Crystal & Case & Method & Remark & Gibbs free energy barrier at 25 °C (largest rise from the reactants or any preceding minimum) [kJ/mol] & log10 of the per-bond transition state theory rate in s⁻¹ at 25 °C in 1 M etchant \\
\hline
Si(OH)3–NHSi(CH3)3 + H2O (aqueous Si–N cleavage assisted by H3PO4, SiCN cluster model) & 3 further explicit waters, etchant at 1 mol/L, associative path & ωB97M-V/C-PCM//B3LYP-D4 & this method missed its lab check; ωB97M-V's Si-N barriers are far below those from measured etch rates & 31.6 & 7.3 \\